Computed values

* CdHg4S5 in I-4, tetragonal: DFT (r2SCAN) calculated density 6.861 g/cm³, average distance from each atom to its closest neighbor 2.559 Å, lattice parameter along the a axis 9.370 Å, c-axis lattice parameter 5.927 Å, average nearest-neighbor distance around S (CN = 4) 2.566 Å
* TaSn3SSe7 in P3m1, trigonal, Nb-on-Ta substitution, on 1 of 4 sublattice sites: HSEsol near-Fermi-level density of states (DOS, window half-width ≈ 0.4 eV) 0.167 states/eV per atom
* Cs5KBi2 in P-6m2, Rb substituting for K, 1 in 4: hybrid DFT (HSE06) substitution energy E_sub 0.0 eV
* CuInS2 in Pna21, (010) surface, 7.7 Å film: hybrid DFT (HSE06) ionization potential (IP) 6.0 eV; vs experiment: CuInS2 (I-42d): ionisation energy 5.05 eV
* Pd8Zn2As in Immm, orthorhombic, neutral Zn on the Pd site (next to 8 Pd and 4 Zn), periodic cell with 33 atoms: DFT (r2SCAN) average nearest-neighbor outward relaxation at the defect site -0.033 Å, maximum displacement of a host atom from its unrelaxed position 0.193 Å
* ZnIn8, film with its surfaces parallel to the (100) planes, film thickness ~10 Å, {110}-oriented with respect to the parent cubic axes: mTASK near-Fermi-level density of states (DOS, window half-width ≈ 0.2 eV) 0.365 states/eV per atom
* GdCd2 in P6/mmm, hexagonal: DFT (r2SCAN) near-Fermi-level density of states (DOS, window half-width ≈ 0.2 eV) 0.593 states/eV per atom, average electron speed at the Fermi level 4.869 10⁵ m/s, spin polarization near the Fermi level 23.87 %, largest local magnetic moment (spin contribution) 7.477 Bohr magnetons
* Ta5RhPt4 in P4/mmm, tetragonal, neutral Pt-site vacancy (site 2 of 2), periodic cell with 40 atoms: TM near-Fermi-level density of states (DOS, window half-width ≈ 0.4 eV) 0.675 states/eV per atom
* TiAs2-type HfSb2: HISS calculated band-gap energy 0.0 eV
* Y5Ag in P4/mmm, tetragonal: MACE-MPA-0 (machine-learned potential) enthalpy of formation -0.1 eV per atom
* ScAl2B3N6 in Cm, monoclinic, Sn-on-Al substitution (site 2 of 2), on 1 of 6 sublattice sites: DFT (PBEsol) (remark: doubtful: the moment doesn't fit the electron count, so bands are partly filled on this k-mesh) total spin moment per cell 0.519 Bohr magnetons, largest local magnetic moment (spin contribution) 0.059 Bohr magnetons
* CaNi4Al8 in C2/m, monoclinic, neutral Ca on the Ni site, periodic cell with 26 atoms: r2SCAN+rVV10 near-Fermi-level density of states (DOS, window half-width ≈ 0.4 eV) 0.315 states/eV per atom
* MgTaIr2 in P4/mmm, tetragonal: v2-sregTM near-Fermi-level density of states (DOS, window half-width ≈ 0.4 eV) 0.571 states/eV per atom
* ZrCuGe2 in P4/nmm, tetragonal, Pd-on-Cu substitution, on 1 of 8 sublattice sites: DFT (PBEsol) near-Fermi-level density of states (DOS, window half-width ≈ 0.4 eV) 0.415 states/eV per atom
* Ba2LaRuO6 in R-3, rhombohedral, vanadium-on-Ru substitution, on 1 of 4 sublattice sites: PBEsol+DMFT (remark: not the ground state) maximum dynamically screened moment of a d shell in the paramagnetic state 2.391 Bohr magnetons, largest unscreened (instantaneous) d-shell local moment 2.705 Bohr magnetons
* CaLa2RuO6 in P2_1/c, monoclinic, neutral Ca on the Ru site, periodic cell with 40 atoms: BEEF-vdW total spin moment per cell 7.999 Bohr magnetons, largest local magnetic moment (spin contribution) 1.864 Bohr magnetons
* Sc2InS(11-20) slab in R3m, rhombohedral, thickness t = 8.8 Å: vdW-DF3-opt2 work function Φ 3.3 eV
* Sr8ZnBi5 in I-4, neutral Bi interstitial, 28-atom cell: DFT (PBEsol) (remark: doubtful: a label or description may not fit the structure that was computed) near-Fermi-level density of states (DOS, window half-width ≈ 0.4 eV) 0.260 states/eV per atom
* ZrNbTi6Si8 in P2/m: TM near-Fermi-level density of states (DOS, window half-width ≈ 0.4 eV) 0.597 states/eV per atom
* Hf8CN7 in P2/m, monoclinic, neutral interstitial N, supercell size: 32 atoms, reference: pure elements: r2SCAN-L (remark: doubtful: it includes the strain energy of another functional's geometry) energy of formation 2.2 eV
* HfVO4 in P21/c, (001) surface, 14.6 Å film: DFT (PBEsol) near-Fermi-level density of states (DOS, window half-width ≈ 0.2 eV) 0.376 states/eV per atom, spin polarization near the Fermi level 99.99 %, largest local magnetic moment (spin contribution) 1.181 Bohr magnetons
* Sc6GaN7 in I4/mmm: PET-OMat-S (machine-learned potential) enthalpy of formation -1.7 eV per atom
* FrInO2 in I-42d, tetragonal, neutral O-site vacancy, supercell size: 32 atoms, reference: pure elements: DFT (PBEsol) energy of formation 2.9 eV
* LaYO3 in P3m1, neutral La vacancy, 30-atom cell: DFT (PBEsol) total spin moment per cell 2.999 Bohr magnetons, largest local magnetic moment (spin contribution) 0.239 Bohr magnetons